Simulation summary

According to r2SCAN+rVV10, an unsupported (001) slab of rutile GeO2 (space group P42/mnm) containing 10 cation layers (2×2 in-plane cell, uptake of 4 HF per face per 78 Å²) (remark: not checked against measurements) has a surface stress σs parallel to the 8.81 Å side of the cell (+ tensile, − compressive) of -0.64 N/m, a transverse surface stress (90° to the 8.81 Å cell axis, tensile > 0) of -0.64 N/m and a surface shear stress magnitude along the 8.81 Å cell vector of 0.00 N/m.